Calculated properties

According to LDA on r2SCAN+rVV10 geometries, a shorted capacitor of polar (Pca21) ZrO2 (001) between W(110) electrodes (8 cation planes thick, bcc W strained to fit the film, abrupt single-domain model, polarization counted from cubic fluorite, with 1/2 O added for each outermost cation at its top interface, polarized toward the top interface) (remark: the same calculation in HSE06 missed its lab check) has an electron barrier Φ_e at the interface with negative bound polarization charge of 1.24 eV, an n-type SBH (polarization into the interface) of 1.00 eV, a hole injection barrier at the electrode from which the polarization points away of 2.58 eV and a hole Schottky barrier height with polarization pointing toward the interface of 2.82 eV.
At the PBEsol on r2SCAN+rVV10 geometries level, a polar o-phase (Pca21) ZrO2 (001) film with 6 layers of metal ions and vacuum on both sides (c-axis polarization, (1×2) surface cell, passivated with 2 OH⁻ at the positive polar face and 2 H⁺ at the negative polar face, 1 Ta on Zr sites plus 1 N on O sites in a 53 Å² cell, dopants in the top cation layer at the positive polar face) (remark: the same calculation in r2SCAN+rVV10 missed its lab check; includes a lasting rearrangement of the host) shows a dopant segregation energy referenced to the mid-film site, negative when segregation is favored of -1.080 eV per Ta.
According to optB88-vdW//rev-vdW-DF2, the splitting of surface-bound Al(CH3)2Cl into surface-bound Al(CH3)2 and Cl on the Al/Co-terminated (110) face of CoAl already carrying 3.3 CH2CHCH2 adsorbates per square nanometer (slab area 0.91 × 10⁻¹⁴ cm² per cell) (remark: the same calculation in rev-vdW-DF2 missed its lab check on clean surfaces' barriers; the barrier may be too high, as the path starts above the reactants' lowest state; the layer rearranges into a higher form than its reference, and a lower one may exist; no saddle, and the path may rise further) has a peak energy of the proposed reaction pathway with respect to the adsorbed reactant of 0.52 eV and a maximum energy along the proposed reaction path, relative to the gas-phase reactant of -0.94 eV.
At the DFT-r2SCAN level, an In atom (neighbours O at 2.05, 2.06, 2.12, 2.27 and 2.33 Å; nearest metal In at 3.28 Å; 6.58 Å from the defect) at an O vacancy holding one H (charge 0; as H on metal; the missing O was bonded to 2 In and 1 Zn; nearest metals In at 2.0 Å, Zn at 2.1 Å, In at 2.6 Å, Ga at 3.2 Å and Ga at 3.3 Å) in amorphous InGaZnO4 quenched at 270 K/ps (remark: not checked against measurements; a learned potential made the glass; it may ionize in a larger cell; this method's Ga and In couplings were 30 to 70% too small in two measured radicals; the isotropic part lacks core polarization; this form is never the stable one in HSE06) shows a ¹¹⁵In hyperfine tensor average (A_xx + A_yy + A_zz)/3 of 318 MHz, a principal value of A(¹¹⁵In) with the smallest magnitude of 314 MHz, a principal ¹¹⁵In hyperfine coupling constant of intermediate magnitude of 314 MHz and a ¹¹⁵In A-tensor principal value (largest by absolute value) of 327 MHz.
At the r2SCAN+rVV10 level, Nb_4/β-Si3N4(10-10), NH2 density 4.5 nm⁻², NH density 4.5 nm⁻² (most favorable stacked or standing-up configuration) shows a shortest intracluster Nb–Nb distance of 2.52 angstrom, a shortest distance to a surface H atom of 2.14 angstrom, a net Bader charge of the cluster of 0.45 e, a m_s of the cluster (Hirshfeld, net) of 0.1 μ_B and an adhesion energy of the cluster to the support, without cluster relaxation energy (positive = attractive) of 3.34 eV.
According to harmonic transition-state theory on r2SCAN+rVV10//rev-vdW-DF2, adsorbed CH3CHCH → adsorbed CH2CHCH + adsorbed H on η2-CuAl(001) with Al/Cu termination, lattice axes labelled so that b < c < a (remark: the same calculation in rev-vdW-DF2 missed its lab check on barriers) has a log10 of the rate constant of the forward reaction in s⁻¹ at 200 °C of 1.6, a log10 of the rate constant of the forward reaction in s⁻¹ at 300 °C of 3.4, a log10 of the rate constant of the forward reaction in s⁻¹ at 400 °C of 4.8 and a log10 of the backward rate constant in site⁻¹ s⁻¹ at 300 °C and unit coverages of 3.6.
At the DFT-HSE06 level, a defect pair of a niobium-on-zirconium substitution and an yttrium-on-zirconium substitution (NbZr–YZr) in monoclinic zirconium oxide (charge +1, spin 1/2, about C1 symmetry, nucleus: O with 2 Zr at 2.17 to 2.19 Å and 1 Y at 2.36 Å, with the most spin) shows a Fermi contact hyperfine coupling a_iso of ¹⁷O of -43.1 MHz, a uniaxial hyperfine constant b of the oxygen-17 nucleus (A∥ = a + 2b) of -122 MHz, a ¹⁷O C_Q of -14.9 MHz, a quadrupolar asymmetry parameter η_Q of 0.26, a ∫(ρ↑ − ρ↓) dV over the atom's Voronoi cell of 0.831 electrons and a s-projected spin magnetization within the atom's PAW sphere of 0.011 electrons.
According to harmonic transition-state theory on r2SCAN+rVV10//rev-vdW-DF2, cleavage of iodine from surface-bound AlCl2I, with AlCl2 and I both staying adsorbed, on Ni2Al3(10-11) terminated by aluminum (remark: the same calculation in rev-vdW-DF2 missed its lab check on barriers) has a log10 of the rate constant of the forward reaction in s⁻¹ at 200 °C of 9.3, a log10 of the rate constant of the forward reaction in s⁻¹ at 300 °C of 9.9, a log10 of the rate constant of the forward reaction in s⁻¹ at 400 °C of 10.4, a log10 of the backward rate constant in site⁻¹ s⁻¹ at 300 °C and unit coverages of 10.0 and a log₁₀ of the surface reaction probability per collision from the gas phase at 300 °C of 0.0.
At the HISS level, interstitial O near the interface of HfO2/SiO2 on Si(001) (model 2) (3.2 Å into the amorphous HfO2 from interface 3, the second interface of SiO2 with HfO2, bonded to 1 Hf + 1 Si at charge -2, Fermi level at the VBM of Si, against O2 molecules) (remark: one site in one model; includes a wider rearrangement of the stack; the defect moves or rebonds away from this site; not checked against measurements) shows a formation energy for a defect charge of -2 of -1.99 eV.
According to DLPNO-CCSD(T)/CBS//B3LYP-D4 plus ωB97M-V/SMD solvation, Si–N bond cleavage in the silicon nitride cluster model Si(NH2)2(OH)-NH2 by F⁻ with NH4⁺ in aqueous solution (explicit solvation by 3 extra waters, 1 molar etchant in preassociated form, associative channel) (remark: this method missed its lab check; ωB97M-V's Si-N barriers are far below those from measured etch rates) has a largest free energy barrier at 25 °C measured from the reactants or any preceding minimum of 33.8 kJ/mol and a log10 of the Eyring rate constant per bond (s⁻¹) at 25 °C and 1 M preassociated etchant of 6.9.
According to PBE0-D3(BJ) on r2SCAN+rVV10 geometries, the reaction Ta-O + HCl → Ta-Cl + H-O of one molecule with one Ta-O bond in a-Ta2O5 (for one 1.89 Å Ta–O bond chosen for its low-energy transition state, attacked Ta coordinated by 5 O, leaving O by 2 Ta, Ta–O–Ta angle 160°) (remark: the same calculation in r2SCAN+rVV10 missed its lab check on reaction energies; a learned potential made the glass; the search is unsure in glasses with a metal; the attacked bond doesn't fully break) has a ΔE_r with respect to the isolated gas molecule and the empty glass host (exothermic if < 0) of 0.08 eV.
At the PBEsol at r2SCAN's lattice level, a defect pair of a germanium-on-aluminum substitution and a silicon-on-aluminum substitution (GeAl–SiAl) in alpha-aluminium oxide (charge -2, C3 symmetry, local vibrational mode: the 2nd highest of 2) (remark: its lab check passed, but had no case like this; may lie within the host's longitudinal optical band) shows an ω_harm of 882 cm⁻¹.
According to DFT-r2SCAN, rhodium monosilicide (space group Pnma) has an E_form of -0.85 eV atom⁻¹. As measured, RhSi (P213) has a formation enthalpy of -122.17 kJ/mol.
According to RPBE//rev-vdW-DF2, the reaction SiH2I2* → SiHI2* + H* on Si-terminated tetragonal MoSi2(112) precovered with 1.8 C6H6 per nm² (1.65 nm² cell) has an E_TS − E(gas-phase reactant) of 0.80 eV.
At the r2SCAN with HSE06 band edges level, a platinum-on-tungsten substitution (PtW) in tungstic oxide (space group P21/c) shows a zero-phonon line (ZPL) for hole capture at q = -2 of 1.58 eV, a Franck–Condon shift for hole capture at charge -2 of 0.69 eV and a crossing-point barrier for nonradiative multiphonon hole capture by the center in charge state -2 of 0.28 eV.
At the RPBE on rescaled r2SCAN geometries level, a free-standing 1.86 nm diameter [2-1-10] nanowire of WC (space group P-6m2) (76 atoms per repeat, as W38C38) shows a N(E_F) of 0.361 states/(eV atom).